DFT results

formula & symmetry & case & theory & theoretical E_gap [eV] \\
\hline
Pb3Sn3S2Se4 & P-3m1 & +2.25% uniaxial strain along [1-100] & DFT-HSE06 & 0.00 \\